First-principles data

## Nd2B8O15 (P2/c)
DFT-r2SCAN results
rigidity modulus: 125 GPa
E-modulus: 309 GPa
Poisson ratio: 0.24
ρ: 4.80 g/cm3
bulk modulus B: 195 GPa
universal anisotropy: 0.37

## trigonal BaAg₂Se₂ (P3̄m1)
r²SCAN+rVV10 shifted to the HSE06 gap results
calculated E_onset − Eg: 0.05 eV
optical absorption edge at 10 μm⁻¹ (direct transitions only): 2.86 eV
absorption coefficient at 589 nm from direct transitions: 4.5 per μm
ideal solar cell efficiency for a 0.5 μm thick absorber with direct absorption only: 28.1 %